DFT results

With TASK, we obtain for an O-vacancy complex with 2 N in place of 2 neighboring O, near the interface between amorphous HfO<sub>2</sub> and the amorphous In<sub>2</sub>O<sub>3</sub> beneath it (5.4 Å into the a-HfO<sub>2</sub> from interface 1) (remark: one site in one model; a nearby site is lower; a lower state of another sort isn't counted; the defect moves or rebonds away from this site; includes a wider rearrangement of the stack; an unsure charge correction; the same calculation in HSE06 missed its lab check) a trap energy E<sub>T</sub> − E<sub>V</sub> for the +4/+3 transition, with respect to the a-In<sub>2</sub>O<sub>3</sub> valence band of 1.36 eV.